We ran SevenNet-l3i5 (machine-learned potential) on orthorhombic Bi2LiNaTe4 (Imma) (Imma order with 62% unlike pairs) and found that its formation energy is -0.5 eV/atom.
When Ge13Sn3 (R3m) is calculated with r2SCAN meta-GGA, the formation energy is 0.0 eV/atom.
In the lab, SiS2 (Ibam) shows a formation enthalpy of -250.6 kJ/mol (298 K). We ran rev-vdW-DF2 on hexagonal SiS2 (silicon disulfide) (P6_3/mmc) and found that its formation energy is -0.2 eV/atom.
When hexagonal zinc indium sulfide (P-3m1) is calculated with r2SCAN+D3(BJ), the formation energy is -0.8 eV/atom.
When trigonal Hg3MgSe2Te2 (P3m1) is calculated with rSCAN (remark: doubtful: it includes the strain energy of another functional's geometry), the formation energy is -0.4 eV/atom.
When trigonal Ba3CaGe2O8 (P-3m1) is calculated with HSE06 hybrid DFT, the formation energy is -2.6 eV/atom.
When trigonal As2BaZn2 (P-3m1) is calculated with PET-OMAD-S (machine-learned potential), the formation energy is -0.6 eV/atom.
When triclinic As2Mg2PPb2Sb (P1) is calculated with r2SCAN meta-GGA, the formation energy is -0.2 eV/atom.
We ran SevenNet-l3i5+D3(BJ) (machine-learned potential) on Cs2PdTe2 (Immm) and found that its formation energy is -0.8 eV/atom.
When orthorhombic BaN3Ru (Cmcm) is calculated with r2SCAN meta-GGA (remark: doubtful), the formation energy is -0.4 eV/atom.
When CrAl (P4/nmm) is calculated with RPA@r2SCAN, the formation energy is -0.1 eV/atom.
When rhombohedral Al2Co4CrOs (R-3m) is calculated with PET-OMat-S (machine-learned potential), the formation energy is -0.2 eV/atom.
When Fe5Ge (P-3m1) is calculated with AM05 (remark: doubtful: it includes the strain energy of another functional's geometry), the formation energy is -0.1 eV/atom.
We ran r2SCAN meta-GGA on tetragonal GaMgPd6 (P4/mmm) and found that its formation energy is -0.5 eV/atom.
We ran PET-OMat-S (machine-learned potential) on Sc2Ni4SiGeC2 (Amm2) and found that its formation energy is -0.5 eV/atom.
When rhombohedral GaSb2Se (R3m) is calculated with DFT (PBEsol), the formation energy is -0.1 eV/atom.
We ran MACE-MPA-0 (machine-learned potential) on orthorhombic Bi2S7Sr2 (Imma) and found that its formation energy is -0.8 eV/atom.
When orthorhombic Al3Co3MoTa (Pmm2) is calculated with SevenNet-0 (machine-learned potential), the formation energy is -0.3 eV/atom.
When hexagonal B4BaNb (P6/mmm) is calculated with PET-OMat-S (machine-learned potential), the formation energy is -0.2 eV/atom.
We ran r2SCAN-L on trigonal MoReTe6Ti (P3m1) (remark: doubtful: it includes the strain energy of another functional's geometry) and found that its formation energy is -0.3 eV/atom.
We ran r2SCAN meta-GGA on trigonal MgSeTe2Zn2 (P3m1) and found that its formation energy is -0.8 eV/atom.
When tetragonal CdHgSi2Te8Tl4 (P-42m) is calculated with DFT (PBEsol), the formation energy is -0.2 eV/atom.
We ran PET-OMat-S (machine-learned potential) on tetragonal CrPt4Zn (P4/mmm) (remark: not the ground state) and found that its formation energy is -0.3 eV/atom.
We ran r2SCAN meta-GGA on tetragonal BiO6Ti2Y (I4mm) and found that its formation energy is -2.8 eV/atom.
We ran r2SCAN+D3(BJ) on triclinic Cl2FI (P-1) and found that its formation energy is -0.8 eV/atom.
We ran DFT (PBEsol) on cubic FeGeMnRh (F-43m) and found that its formation energy is -0.3 eV/atom.
When orthorhombic Mg4SSe2Te (Aem2) is calculated with HSE06 hybrid DFT, the formation energy is -1.3 eV/atom.
When orthorhombic Ba3Ge4 (Immm) is calculated with PET-OMAD-S (machine-learned potential), the formation energy is -0.6 eV/atom.
We ran r2SCAN meta-GGA on Nb2CSe2 (R-3m) (remark: doubtful: it includes the strain energy of another functional's geometry) and found that its formation energy is -0.9 eV/atom.
We ran DFT-LDA on orthorhombic Hf2O8TaTi (C222) (remark: doubtful: it includes the strain energy of another functional's geometry) and found that its formation energy is -3.7 eV/atom.
We ran DFT (PBEsol) on SnPb4S2Te3 (I4mm) and found that its formation energy is -0.4 eV/atom.
We ran SCAN on trigonal Al6CoCu3 (P3m1) (remark: doubtful: it includes the strain energy of another functional's geometry) and found that its formation energy is -0.4 eV/atom.